DFT results

c-O2Zr
functional: PET-OMat-S (machine-learned potential)
energy relative to the P21/c structure: 69.53 meV/atom

Sr2GeO4 in Ama2
functional: vdW-DF3-opt2
energy relative to the P21/c structure: 55.17 meV/atom